Calculated properties

Compound; Space group; Method; Formation energy from the elements [eV per atom]; experiment
InGeO; No. 166; r2SCAN meta-GGA; -0.7; -
molybdenum manganese carbide (Mo3Mn3C); No. 227; r2SCAN meta-GGA; 0.0; -
calcium gold oxide (Ca2Au2O3); No. 67; r2SCAN meta-GGA; -1.8; -
Ruddlesden–Popper FeSr2O3F; -; r²SCAN+U; -2.9; -
calcium cobalt iron oxide (Ca3Co3Fe2O12); No. 230; r²SCAN+U; -1.9; -
manganese silicide (Mn3Si); No. 139; r2SCAN meta-GGA; -0.3; Mn3Si (Fm-3m): formation enthalpy -25.6 kcal/mol (298 K)
calcium zinc tin nitride (CaZnSnN2); No. 166; r2SCAN meta-GGA; -0.4; -
copper aluminum oxide (Cu2Al2O5); No. 33; r2SCAN meta-GGA; -2.1; -
BaSrVWO6; R-3m; HSE06 hybrid DFT; -2.8; -
indium tungsten oxide (InWO3); No. 12; r2SCAN meta-GGA; -1.9; -
zinc manganese oxide (Zn5Mn3O8); No. 6; r²SCAN+U; -1.8; -
intermetallic Th8PaNi18Ir27; No. 191; r2SCAN meta-GGA; -0.6; -
LuCo; P63/mmc; r2SCAN meta-GGA; -0.1; -
aluminum tin nitride (Al2Sn3N4); No. 156; r²SCAN+rVV10; -0.7; -
La2PNSe4; No. 4; r²SCAN+rVV10; -1.5; -
barium scandium oxide (BaSc2O4); No. 62; r2SCAN meta-GGA; -3.6; -